crystal & functional & remark & enthalpy of reaction at 298 K [kJ/mol] & ΔrG(100 °C, 1 bar) [kJ/mol] & ΔrG(200 °C, 1 bar) [kJ/mol] & ΔrG(300 °C, 1 bar) [kJ/mol] & ΔrG(400 °C, 1 bar) [kJ/mol] \\
\hline
CrO₂Cl₂ + Si₂Cl₆ → CrO₂(SiCl₃)Cl + SiCl₄ (silylation, gas phase) & ωB97M-V//ωB97X-D3(BJ) & not checked against measurements; a species has a lower, rearranged form & -63.8 & -66.0 & -66.7 & -67.4 & -68.0 \\